First-principles data

| formula | system | theory | remark | result |
|---|---|---|---|---|
| β-Si3N4(0001) surface terminated with 6.0 OH nm⁻² and 6.0 NH nm⁻² | butanal adsorbed, 1.50 nm² supercell | transition-state theory on optB88-vdW//r²SCAN+rVV10 | not checked against measurements; the slab has a lower form | activation energy of non-dissociative desorption at 250 °C (Arrhenius) 0.72 eV; log10 of the first-order rate constant for molecular desorption in s⁻¹ at 150 °C 8.1; log10 of the first-order rate constant for molecular desorption in s⁻¹ at 250 °C 9.8; log10 of the first-order rate constant for molecular desorption in s⁻¹ at 350 °C 10.9; log10 of the first-order rate constant for molecular desorption in s⁻¹ at 450 °C 11.6 |
| clean (111) surface of copper | tetrakis(dimethylamido)zirconium adsorbed on a full inhibitor layer of acetylacetone (enol) (bound by Hacac → C5H7O2* + ½ H2; 2.7 per nm²), less one molecule per cell,, 1.48 nm² supercell | transition-state theory on r²SCAN+rVV10 | not checked against measurements; the inhibitors move aside, over an unknown barrier; with estimated vibrations | activation energy of non-dissociative desorption at 250 °C (Arrhenius) 1.17 eV; lg(A/s⁻¹) for desorption of the undissociated molecule, T = 250 °C 22.9; log10 of the first-order rate constant for molecular desorption in s⁻¹ at 150 °C 9.0; log10 of the first-order rate constant for molecular desorption in s⁻¹ at 250 °C 11.6 |
| α-cristobalite SiO2(101) with 4.9 OCH3 per nm² | aniline adsorbed, 1.63 nm² cell | transition-state theory on HSE06-D3(BJ)//r²SCAN+rVV10 | not checked against measurements | activation energy of non-dissociative desorption at 250 °C (Arrhenius) 0.54 eV; log10 of the first-order rate constant for molecular desorption in s⁻¹ at 150 °C 10.4; log10 of the first-order rate constant for molecular desorption in s⁻¹ at 250 °C 11.7; log10 of the first-order rate constant for molecular desorption in s⁻¹ at 350 °C 12.5; log10 of the first-order rate constant for molecular desorption in s⁻¹ at 450 °C 13.1 |
| amorphous Ta2O5 with 4.7 OH/nm² | dichlorobis(cyclopentadienyl)hafnium adsorbed, 1.27 nm² supercell | transition-state theory on optB88-vdW//r²SCAN+rVV10 | not checked against measurements; one patch of a glass that a learned potential made; the slab has a lower form | activation energy of non-dissociative desorption at 250 °C (Arrhenius) 1.48 eV; log10 of the first-order rate constant for molecular desorption in s⁻¹ at 150 °C 0.7; log10 of the first-order rate constant for molecular desorption in s⁻¹ at 250 °C 4.1; log10 of the first-order rate constant for molecular desorption in s⁻¹ at 350 °C 6.3; log10 of the first-order rate constant for molecular desorption in s⁻¹ at 450 °C 8.0 |
| amorphous Al2O3 with 7.2 OH per nm² | tricarbonyl(cycloheptatriene)molybdenum adsorbed on a full inhibitor layer of butylphosphonic acid (bound by BuPO3H2 + OH* → PC4H10O3* + H2O; 5.4 per nm²), less one molecule per cell,, 1.11 nm² cell | transition-state theory on rev-vdW-DF2//r²SCAN+rVV10 | not checked against measurements; one patch of a glass that a learned potential made; the reference layer relaxed to a lower form; the slab has a lower form; with estimated vibrations | activation energy of non-dissociative desorption at 250 °C (Arrhenius) 0.57 eV; log10 of the first-order rate constant for molecular desorption in s⁻¹ at 150 °C 11.2; log10 of the first-order rate constant for molecular desorption in s⁻¹ at 250 °C 12.5 |
| NH/TiN(111) (1 ML, adsorbed at the next-layer N sites) | (dimethylamino)trimethylsilane adsorbed, 0.93 nm² supercell | transition-state theory on optB88-vdW//r²SCAN+rVV10 | not checked against measurements | activation energy of non-dissociative desorption at 250 °C (Arrhenius) 0.67 eV; log10 of the first-order rate constant for molecular desorption in s⁻¹ at 150 °C 9.6; log10 of the first-order rate constant for molecular desorption in s⁻¹ at 250 °C 11.1; log10 of the first-order rate constant for molecular desorption in s⁻¹ at 350 °C 12.1; log10 of the first-order rate constant for molecular desorption in s⁻¹ at 450 °C 12.9 |
| clean (0001) surface of ruthenium | pentanenitrile adsorbed, 1.01 nm² supercell | transition-state theory on rev-vdW-DF2//r²SCAN+rVV10 | this method missed its lab check on desorption | activation energy of non-dissociative desorption at 250 °C (Arrhenius) 2.15 eV; log10 of the first-order rate constant for molecular desorption in s⁻¹ at 150 °C -6.9; log10 of the first-order rate constant for molecular desorption in s⁻¹ at 250 °C -1.9; log10 of the first-order rate constant for molecular desorption in s⁻¹ at 350 °C 1.4; log10 of the first-order rate constant for molecular desorption in s⁻¹ at 450 °C 3.7 |
| clean (001) surface of C54-TiSi2 | tricarbonyl(trimethylenemethane)ruthenium adsorbed on a full inhibitor layer of bis(dimethylamino)dimethylsilane (bound by SiMe2(NMe2)2 → SiC4H12N* + C2H6N*; 1.3 per nm²), less one molecule per cell,, 1.57 nm² supercell | transition-state theory on optB88-vdW//r²SCAN+rVV10 | not checked against measurements; the slab has a lower form; with estimated vibrations | activation energy of non-dissociative desorption at 250 °C (Arrhenius) 1.95 eV; log10 of the first-order rate constant for molecular desorption in s⁻¹ at 150 °C -4.0; log10 of the first-order rate constant for molecular desorption in s⁻¹ at 250 °C 0.4; log10 of the first-order rate constant for molecular desorption in s⁻¹ at 350 °C 3.4 |
| AlN(0001) with 3/4 ML NH2 and 1/4 ML NH3 on the top-layer Al atoms | butanal adsorbed, 1.00 nm² supercell | transition-state theory on ωB97M-V//r²SCAN+rVV10 | not checked against measurements; a lower, reacted state exists; the polar slab has an unscreened field | activation energy of non-dissociative desorption at 250 °C (Arrhenius) 0.44 eV; log10 of the first-order rate constant for molecular desorption in s⁻¹ at 150 °C 11.2; log10 of the first-order rate constant for molecular desorption in s⁻¹ at 250 °C 12.2; log10 of the first-order rate constant for molecular desorption in s⁻¹ at 350 °C 12.9 |
| chlorinated (-111) surface of monoclinic HfO2 with terminal and bridging Cl coverages of 2.3 and 6.9 nm⁻², respectively | HfCl4 adsorbed, 1.31 nm² supercell | transition-state theory on HSE06-D3(BJ)//r²SCAN+rVV10 | not checked against measurements; includes the strain of a crowded layer | activation energy of non-dissociative desorption at 250 °C (Arrhenius) 0.66 eV; log10 of the first-order rate constant for molecular desorption in s⁻¹ at 150 °C 8.4; log10 of the first-order rate constant for molecular desorption in s⁻¹ at 250 °C 9.9; log10 of the first-order rate constant for molecular desorption in s⁻¹ at 350 °C 10.9; log10 of the first-order rate constant for molecular desorption in s⁻¹ at 450 °C 11.6 |
| clean (110) surface of tungsten | pentakis(dimethylamido)tantalum adsorbed on a full inhibitor layer of aniline (bound by aniline → C6H6N* + ½ H2; 2.0 per nm²), 1.48 nm² supercell | transition-state theory on rev-vdW-DF2//r²SCAN+rVV10 | not checked against measurements; with estimated vibrations | activation energy of non-dissociative desorption at 250 °C (Arrhenius) 0.84 eV; log10 of the first-order rate constant for molecular desorption in s⁻¹ at 150 °C 9.6; log10 of the first-order rate constant for molecular desorption in s⁻¹ at 250 °C 11.5; log10 of the first-order rate constant for molecular desorption in s⁻¹ at 350 °C 12.8 |
| clean (110) surface of molybdenum | HCOOH adsorbed, 1.12 nm² supercell | transition-state theory on rev-vdW-DF2//r²SCAN+rVV10 | this method missed its lab check on desorption | activation energy of non-dissociative desorption at 250 °C (Arrhenius) 1.64 eV; log10 of the first-order rate constant for molecular desorption in s⁻¹ at 150 °C -1.5; log10 of the first-order rate constant for molecular desorption in s⁻¹ at 250 °C 2.3; log10 of the first-order rate constant for molecular desorption in s⁻¹ at 350 °C 4.8; log10 of the first-order rate constant for molecular desorption in s⁻¹ at 450 °C 6.6 |
| amorphous WO3 with 4.1 OH/nm² (model of the native oxide on W) | bis(ethylcyclopentadienyl)ruthenium adsorbed on a full inhibitor layer of butylphosphonic acid (bound by BuPO3H2 + OH* → PC4H10O3* + H2O; 1.4 per nm²), less one molecule per cell,, 1.46 nm² supercell | transition-state theory on optB88-vdW//r²SCAN+rVV10 | not checked against measurements; one patch of a glass that a learned potential made; with estimated vibrations | activation energy of non-dissociative desorption at 250 °C (Arrhenius) 1.53 eV; log10 of the first-order rate constant for molecular desorption in s⁻¹ at 150 °C 0.0; log10 of the first-order rate constant for molecular desorption in s⁻¹ at 250 °C 3.5; log10 of the first-order rate constant for molecular desorption in s⁻¹ at 350 °C 5.8 |
| bare Ir(111) | HfCl4 adsorbed, 1.02 nm² cell | transition-state theory on optB88-vdW//r²SCAN+rVV10 | not checked against measurements | activation energy of non-dissociative desorption at 250 °C (Arrhenius) 1.60 eV; log10 of the first-order rate constant for molecular desorption in s⁻¹ at 150 °C -1.6; log10 of the first-order rate constant for molecular desorption in s⁻¹ at 250 °C 2.1; log10 of the first-order rate constant for molecular desorption in s⁻¹ at 350 °C 4.5; log10 of the first-order rate constant for molecular desorption in s⁻¹ at 450 °C 6.3 |
| amorphous TiO2 with 4.1 OH per nm² | TiCl4 adsorbed on a full inhibitor layer of butanethiol (bound by BuSH + OH* → C4H9S* + H2O; 2.7 per nm²), less one molecule per cell,, 1.46 nm² cell | transition-state theory on r²SCAN+rVV10 | not checked against measurements; one patch of a glass that a learned potential made; with estimated vibrations | activation energy of non-dissociative desorption at 250 °C (Arrhenius) 1.54 eV; lg(A/s⁻¹) for desorption of the undissociated molecule, T = 250 °C 17.1; log10 of the first-order rate constant for molecular desorption in s⁻¹ at 150 °C -1.3; log10 of the first-order rate constant for molecular desorption in s⁻¹ at 250 °C 2.3; log10 of the first-order rate constant for molecular desorption in s⁻¹ at 350 °C 4.6 |
| Cu2O(100) with 5.6 bridging OH per nm² (a model of copper's native oxide) | bis(ethylcyclopentadienyl)ruthenium adsorbed, 1.43 nm² cell | transition-state theory on r²SCAN+rVV10 | not checked against measurements | activation energy of non-dissociative desorption at 250 °C (Arrhenius) 1.01 eV; lg(A/s⁻¹) for desorption of the undissociated molecule, T = 250 °C 17.7; log10 of the first-order rate constant for molecular desorption in s⁻¹ at 150 °C 5.6; log10 of the first-order rate constant for molecular desorption in s⁻¹ at 250 °C 8.0; log10 of the first-order rate constant for molecular desorption in s⁻¹ at 350 °C 9.5; log10 of the first-order rate constant for molecular desorption in s⁻¹ at 450 °C 10.6 |
| hydroxylated monoclinic ZrO2(-111) with 4.5 bridging OH nm⁻² | MoCl5 adsorbed on a full inhibitor layer of acetic acid (bound by AcOH + OH* → C2H3O2* + H2O; 4.5 per nm²), 1.33 nm² supercell | transition-state theory on rev-vdW-DF2//r²SCAN+rVV10 | not checked against measurements; with estimated vibrations | activation energy of non-dissociative desorption at 400 °C (Arrhenius) 0.46 eV; log10 of the first-order rate constant for molecular desorption in s⁻¹ at 250 °C 12.0; log10 of the first-order rate constant for molecular desorption in s⁻¹ at 400 °C 13.1 |